Calculated properties

We ran PET-OMAD-S (machine-learned potential) on a neutral vacant Ta site in TaMoS<sub>2</sub>Se<sub>2</sub> [P-6m2, #187] (relative to the pure elements, supercell of 24 atoms) (remark: doubtful: it includes the strain energy of another functional's geometry) and found that its formation energy E<sub>f</sub> is 5.60 eV.
We ran PBE on a neutral vacant Cd site in cadmium gallate spinel (relative to the pure elements, supercell of 28 atoms) and found that its formation energy E<sub>f</sub> is 5.09 eV.
We ran PBE on a neutral vacant Ti site in TiWAl<sub>4</sub> [Amm2, #38] (relative to the pure elements, supercell of 36 atoms) and found that its formation energy E<sub>f</sub> is 1.83 eV.
When a neutral vacant Co site in LaCo<sub>2</sub>B<sub>2</sub> [I4/mmm, #139] (relative to the pure elements, supercell of 25 atoms) is calculated with PBEsol, the formation energy E<sub>f</sub> is 3.41 eV.
When a neutral H interstitial defect in cubic Laves phase ScCo<sub>2</sub> (Co-rich limit, 24-atom supercell) is calculated with PBE, the formation energy E<sub>f</sub> is 0.11 eV.
When a neutral Bi-on-Sb antisite in a sheet of SnBiSbTe4 (28-atom cell, from the pure elements) is calculated with PBE+D3(BJ) (remark: doubtful: it includes the strain energy of another functional's geometry), the formation energy E<sub>f</sub> is -0.27 eV.
When a neutral vacant Se site (site 4 of 4) in a sheet of TaMo<sub>3</sub>Se<sub>8</sub> (relative to the pure elements, supercell of 36 atoms) is calculated with PBEsol, the formation energy E<sub>f</sub> is 2.66 eV.
When a neutral vacant Te site in rhombohedral germanium telluride (in-plane strain: +1% biaxial, plane: (0001), cell size: 32 atoms, μ_Te at the Te-rich limit) is calculated with PBEsol, the formation energy E<sub>f</sub> is 2.06 eV.
We ran r2SCAN+rVV10 on a neutral vacant Ga site in ordered In<sub>0.75</sub>Ga<sub>0.25</sub>Se [P3m1, #156] (relative to the pure elements, supercell of 32 atoms) and found that its formation energy E<sub>f</sub> is 2.39 eV.
When a neutral vacant Sb site (site 6 of 6) in Sb<sub>6</sub>SeTe<sub>8</sub> [P1, #1] (relative to the pure elements, supercell of 30 atoms) is calculated with PET-OMat-S (machine-learned potential), the formation energy E<sub>f</sub> is 1.69 eV.
When neutral Sb on the As site in ordered AlSb<sub>0.5</sub>As<sub>0.5</sub> [P-4m2, #115] (relative to the pure elements, supercell of 32 atoms) is calculated with PET-OMat-S+D3(BJ) (machine-learned potential), the formation energy E<sub>f</sub> is 0.63 eV.
We ran LDA on neutral Al on the Sc site in Y<sub>2</sub>ScAlN<sub>4</sub> [R-3m, #166] (relative to the pure elements, supercell of 32 atoms) and found that its formation energy E<sub>f</sub> is 2.56 eV.
When a neutral vacant Al site (site 2 of 2) in ScBiAl<sub>2</sub>O<sub>6</sub> [R3, #146] (relative to the pure elements, supercell of 40 atoms) is calculated with WC (remark: doubtful: it includes the strain energy of another functional's geometry), the formation energy E<sub>f</sub> is 9.55 eV.
We ran PET-MAD-S 1.6 (machine-learned potential) on a neutral vacant C site (site 2 of 3) in SnSi<sub>4</sub>C<sub>3</sub>Ge<sub>2</sub> [P3m1, #156] (relative to the pure elements, supercell of 30 atoms) and found that its formation energy E<sub>f</sub> is 1.35 eV.
We ran PBE on a neutral H interstitial defect in ordered Sn<sub>0.2</sub>Ge<sub>0.8</sub> [C2/m, #12] (Ge-rich limit, 30-atom supercell) (remark: doubtful: it includes the strain energy of another functional's geometry) and found that its formation energy E<sub>f</sub> is 1.54 eV.
We ran optB88-vdW on a neutral vacant S site (site 3 of 5) in TaSn<sub>4</sub>S<sub>10</sub> [P-3m1, #164] (relative to the pure elements, supercell of 45 atoms) and found that its formation energy E<sub>f</sub> is 2.10 eV.